DFT results

Calculations on the etch step (*NH)2(*O)SiF + HF(g) → (*NH)2SiF2 + *OH (HF breaking the Si-O back bond; NH in place of two of the site's O neighbours) on (101)-oriented α-cristobalite SiO2 with 4.9 single surface silanol groups per square nanometer (simulation box with 1.63 nm² in-plane area) with transition-state theory on HSE06-D3(BJ)//r2SCAN+rVV10 with a CCSD(T) cluster correction (remark: r2SCAN+rVV10 missed its lab check on barriers) yield a log10 of the rate of crossing the barrier in s⁻¹ (from the gas at 1 Torr, per free site, 25 °C) of -20.1, a log10 of the rate of crossing the barrier in s⁻¹ (from the gas at 1 Torr, per free site, 250 °C) of -10.5, a log10 of the rate of crossing the barrier in s⁻¹ (from the gas at 1 Torr, per free site, 600 °C) of -5.4, a log10 of the rate constant of crossing the barrier in s⁻¹ (from the adsorbed state, 25 °C) of -19.8, a log10 of the rate constant of crossing the barrier in s⁻¹ (from the adsorbed state, 250 °C) of -6.2 and a log10 of the rate constant of crossing the barrier in s⁻¹ (from the adsorbed state, 600 °C) of 1.0.
Calculations on the etch step (*Si)3SiH + Cl2(g) → (*Si)3SiCl + HCl(g) (Cl2 replacing H) on H-terminated Si(111) with one H per top-layer Si atom (periodic surface cell, 1.15 nm² in area) with transition-state theory on r2SCAN+rVV10 (remark: this method missed its lab check on barriers; a lower path may exist) yield a log10 of the rate of crossing the barrier in s⁻¹ (from the gas at 1 Torr, per free site, 25 °C) of 0.4, a log10 of the rate of crossing the barrier in s⁻¹ (from the gas at 1 Torr, per free site, 250 °C) of 1.6, a log10 of the rate of crossing the barrier in s⁻¹ (from the gas at 1 Torr, per free site, 600 °C) of 2.3, a log10 of the rate constant of crossing the barrier in s⁻¹ (from the adsorbed state, 25 °C) of 6.8, a log10 of the rate constant of crossing the barrier in s⁻¹ (from the adsorbed state, 250 °C) of 9.3 and a log10 of the rate constant of crossing the barrier in s⁻¹ (from the adsorbed state, 600 °C) of 10.7.